{"formula": "trigonal CoNi2Fe3", "sg": "P3m1, #156", "case": "Pt substituting for Ni (next to 2 Co, 9 Fe and 3 Ni), 25% Pt-doped", "xc": "TPSS", "mean density of states in a window of roughly ±0.4 eV centred on E_F [states/eV per atom]": 0.759, "degree of spin polarisation around E_F [%]": -58.53, "total spin moment m_s of the cell [Bohr magnetons]": 22.26, "highest spin magnetic moment among all atomic sites [Bohr magnetons]": 2.862}
{"formula": "trigonal AuCuSn2", "sg": "P3m1, #156", "case": "Zn substituting for Cu (site 3 of 3), site fraction 1/9", "xc": "PBEsol", "remark": "doubtful", "mean density of states in a window of roughly ±0.4 eV centred on E_F [states/eV per atom]": 0.318}
{"formula": "L12 Ag3In", "case": "Sn substituting for In, site fraction 1/8", "xc": "PBEsol", "remark": "doubtful", "mean density of states in a window of roughly ±0.4 eV centred on E_F [states/eV per atom]": 0.315}
{"formula": "orthorhombic WHfMoReSe8", "sg": "Pmm2, #25", "xc": "PBE", "mean density of states in a window of roughly ±0.4 eV centred on E_F [states/eV per atom]": 0.437, "degree of spin polarisation around E_F [%]": 3.10}
{"formula": "NbSiC2", "sg": "P3m1", "xc": "r²SCAN+rVV10", "mean density of states in a window of roughly ±0.4 eV centred on E_F [states/eV per atom]": 0.202}
{"formula": "SnSi3Ge4", "sg": "Cm", "xc": "LDA", "mean density of states in a window of roughly ±0.4 eV centred on E_F [states/eV per atom]": 0.079}
{"formula": "YIr2Si2", "sg": "I4/mmm", "case": "Sn substituting for Si, 1 in 10", "xc": "r²SCAN+SOC", "mean density of states in a window of roughly ±0.4 eV centred on E_F [states/eV per atom]": 0.301}
{"formula": "trigonal tantalum nitride", "sg": "P-3m1, #164", "case": "C substituting for N, -1.5% biaxial strain in the (0001) plane, 1/18 doping", "xc": "PBEsol", "mean density of states in a window of roughly ±0.4 eV centred on E_F [states/eV per atom]": 0.220}
{"formula": "trigonal Hf3S2Se3Te", "sg": "P3m1, #156", "case": "neutral Te vacancy, periodic cell with 36 atoms", "xc": "LAK", "remark": "doubtful", "mean density of states in a window of roughly ±0.4 eV centred on E_F [states/eV per atom]": 0.213}
{"formula": "tetragonal Cu2As", "sg": "P4/nmm, #129", "case": "neutral N in an interstitial position, periodic cell with 24 atoms", "xc": "PBE", "mean density of states in a window of roughly ±0.4 eV centred on E_F [states/eV per atom]": 0.324}
{"formula": "trigonal niobium disilicide", "sg": "P3212, #153", "case": "neutral Nb vacancy, periodic cell with 27 atoms", "xc": "r²SCAN", "mean density of states in a window of roughly ±0.4 eV centred on E_F [states/eV per atom]": 0.306}
{"formula": "Zr4MoC5", "sg": "R-3m", "case": "Se substituting for C (site 3 of 3), 20% Se", "xc": "PBEsol", "mean density of states in a window of roughly ±0.4 eV centred on E_F [states/eV per atom]": 0.457}
{"formula": "hexagonal AuCo2Sn", "sg": "P-6m2, #187", "xc": "PBE", "mean density of states in a window of roughly ±0.4 eV centred on E_F [states/eV per atom]": 1.080, "degree of spin polarisation around E_F [%]": -56.83, "highest spin magnetic moment among all atomic sites [Bohr magnetons]": 1.193}
{"formula": "tetragonal Hf2AgCd", "sg": "P4mm, #99", "case": "-1.5% biaxial strain in the (001) plane", "xc": "vdW-DF-C09", "mean density of states in a window of roughly ±0.4 eV centred on E_F [states/eV per atom]": 0.495}
{"formula": "monoclinic GeSi6C6Sn", "sg": "Cm, #8", "xc": "r²SCAN", "mean density of states in a window of roughly ±0.4 eV centred on E_F [states/eV per atom]": 0.103}
{"formula": "hexagonal NbWS4", "sg": "P-6m2, #187", "case": "neutral W vacancy, periodic cell with 24 atoms", "xc": "LDA", "mean density of states in a window of roughly ±0.4 eV centred on E_F [states/eV per atom]": 0.676}